{"compound": "c-elemental silicon", "system": "C-Ga pair (C_Si–Ga_Si)", "method": "r²SCAN", "association energy (C_Si (q = 0) + Ga_Si (q = -1) -> (C_Si–Ga_Si) (q = -1), positive = bound) [eV]": 0.33}
{"compound": "bixbyite indium sesquioxide", "space_group": "Ia-3, #206", "system": "Sn-F pair (Sn_In–Fᵢ)", "method": "r²SCAN", "remark": "Sn_In–F_i(+1) is lower with its parts further apart; F_i can rearrange into a lower defect", "association energy (Sn_In (q = +1) + Fᵢ (q = 0) -> (Sn_In–Fᵢ) (q = +1), positive = bound) [eV]": 0.15}
{"compound": "diamond-cubic germanium", "system": "Sb-Sn pair (Sb_Ge–Sn_Ge)", "method": "r²SCAN", "association energy (Sb_Ge (q = +1) + Sn_Ge (q = 0) -> (Sb_Ge–Sn_Ge) (q = +1), positive = bound) [eV]": 0.00}
{"compound": "α-quartz silicon(IV) oxide", "system": "C-K pair (C_O–Kᵢ)", "method": "r²SCAN", "remark": "C_O–K_i(+2) may not be converged", "association energy (C_O (q = +1) + Kᵢ (q = +1) -> (C_O–Kᵢ) (q = +2), positive = bound) [eV]": 0.25}